Formula; Case; Method; Remark; Result
transition state of the gas-phase reaction Hf(N(CH3)2)3Cp + Si(NH2)4 → Hf(NHSi(NH2)3)(N(CH3)2)2Cp + HN(CH3)2; "singlet path; second reactant: a molecular model of an amino group; surface modeled: silicon nitride"; ωB97X-D3(BJ); another of the model's groups binds in the highest saddle, which may lie too low; "Hf-N distance (breaking bond) 2.35 Å; Hf-N Mayer bond order (breaking bond) 0.56; H-N distance (breaking bond) 1.21 Å; H-N Mayer bond order (breaking bond) 0.49; Hf-N distance (forming bond) 2.40 Å; Hf-N Mayer bond order (forming bond) 0.54"
gaseous Hf(NCO)3; name: tris(isocyanato)hafnium; ωB97X-D3(BJ); -; "Hf-N distance (center to ligand) 2.035 Å; N-Hf-N angle 120 degrees"
the second transition state in the aqueous cleavage of the Hf-N bond of Hf(OH)3-NH2 (a cluster model of the oxidised surface of a nitride of Hf) by H2O2 (keeping its O-O bond); "3 further explicit waters, etchant at 1 mol/L, a path on which the metal first binds the new group; at this point: 2 H transfers"; B3LYP-D4/C-PCM; -; "Hf-N distance (bond to the leaving group) 2.389 Å; magnitude of the imaginary frequency 1079 cm-1"